| Compound | Case | Theory | Remark | Surface reaction barrier starting from the adsorbed state [eV] | Transition-state energy referenced to the reactants at infinite separation [eV] |
|---|---|---|---|---|---|
| amorphous InGaZnO$_4$ with 6.9 OH/nm² | reaction O-H* + SiMe3(NMe2) → O-SiMe3* + HNMe2 (SiMe3(NMe2) = (dimethylamino)trimethylsilane), 1.16 nm² cell | HSE06-D3(BJ)//r2SCAN+rVV10 | r2SCAN+rVV10 missed its lab check on barriers; one patch of a glass that a learned potential made; the slab has a lower form | 0.68 | -0.40 |